Computed values

Calculations on the (110) facet of zinc blende Si$_{0.5}$Ge$_{0.5}$ (H-capped slab of thickness 6.0 Å) with HSE06@PBE yield a computed direct band gap of 2.171 eV.

With HSE06@PBE, we obtain for the (001) facet of orthorhombic perovskite sodium zinc fluoride (5.4 Å slab) a computed direct band gap of 6.291 eV.

With revPBE, we obtain for the (11$\bar{2}$0) facet of AlVC$_{2}$ in P6$_{3}$mc, no. 186 (6.6 Å slab) a computed direct band gap of 0.624 eV.

With r2SCAN meta-GGA, we obtain for the (11$\bar{2}$0) facet of ordered AlP$_{0.5}$As$_{0.5}$ in R3m, no. 160 (5.9 Å slab) a computed direct band gap of 0.543 eV.